According to r²SCAN, KClO2 (Cmcm) has an electron mass (along a) of 0.84 m_e, an electron mass (along b) of 0.86 m_e and an electron mass (along c) of 5.5 m_e.
According to r²SCAN, La5Zn4Ga (P4/mmm) has a bulk modulus of 50 GPa.
According to r2SCAN+U+rVV10, BaCuCo₂Cl₈ (P1̄, triclinic) has a volume of 23.4 Å³/atom.
According to r²SCAN, VCu₄Zn₅ (P4/mmm, tetragonal) has a shear modulus of 50.1 GPa, a Young's modulus of 133 GPa, a Poisson ratio of 0.33, a density of 8.24 g/cm³, a hydrostatic bulk modulus of 131 GPa and a universal anisotropy index of 3.5.